Simulation summary

M06 predicts that hexagonal Mg2ZnO3 (space group P-6m2) (biaxially strained by +2% in the (0001) plane) has a calculated smallest direct gap of 4.917 eV.

DFT (PBEsol) predicts that rhombohedral LuTl2InCl6 (space group R3) (remark: without LO-TO splitting) has a top optical phonon of 264 cm⁻¹.

BEEF-vdW gives CsRb2KH4 (space group Cmmm) a lowest optical phonon at the zone centre (negative if imaginary) of 40.77 cm⁻¹.

rMS-RPBEl gives orthorhombic Fe5As (space group Cmmm) a net moment of 1.90 μB per atom.